First-principles data

MnNi5 (space group P-6m2) was studied in PET-OMat-S (machine-learned potential), where its formation energy equals 0.02 eV per atom.

monoclinic As3Nb3PSb2Ta3 (space group C2, no. 5) ((001) in-plane biaxial strain of -2.25%, no out-of-plane cell relaxation) was studied in PBEsol, where its energy relative to the unstrained cell equals 25.91 meV/atom and its mean in-plane stress, positive in tension equals -10.80 GPa.

Within r2SCAN, FeNiSi8 (space group Cmmm) is found to have a formation energy of -0.05 eV per atom.

monoclinic Ag2S3Sc2Se (space group C2, no. 5) (biaxially strained by -2% in the (001) plane) was studied in r2SCAN, where its volume equals 24.7 Å³ per atom.

rhombohedral BiLiTe2 (space group R-3m, no. 166) was studied in PBEsol, where its elastic Debye temperature equals 187.5 K.

Hf3Ge3N8 (space group R-3m) (-3% biaxial strain in the (11-20) plane) was studied in r2SCAN, where its lattice constant c equals 14.88 Å, its density equals 9.075 g/cm³, its mean distance to the nearest neighbour equals 1.997 Å, its shortest distance from Hf to its first shell of neighbours equals 1.979 Å, its longest distance from Hf to its first shell of neighbours equals 2.136 Å and its strain normal to the (11-20) plane equals 3.054 %.

Within rVV10, monoclinic NbO4W (space group Pm, no. 6) is found to have a volume of 12.2 Å³ per atom.

triclinic ClINa (space group P1, no. 1) was studied in HSE06, where its mean electron effective mass equals 0.88 electron masses.

Within SevenNet-l3i5 (machine-learned potential), monoclinic BeCd4Se2Te3 (space group Cm, no. 8) (remark: without LO-TO splitting) is found to have a highest zone-center phonon frequency of 459 cm⁻¹.

GaSe (space group C2/m) was studied in B1WC, where its computed band gap equals 1.52 eV. In the lab, GaSe (phase not stated) shows a band gap of 2.09 eV (298 K).

Within LAK, cubic Al2Hg (space group Fm-3m, no. 225) (using the AuAl2 cell parameters) is found to have a computed band gap of 0.00 eV.

Within r2SCAN, orthorhombic Ga2O3 (space group Pbcn, no. 60) is found to have a lattice constant a of 7.350 Å, a lattice constant b of 4.996 Å, a lattice constant c of 5.110 Å, a density of 6.634 g/cm³, a mean distance to the nearest neighbour of 1.935 Å and a mean distance from Ga to its 6 nearest neighbours of 2.007 Å. In experiments on Ga2O3 (α, R-3c), the density is 6.46 g/cm³.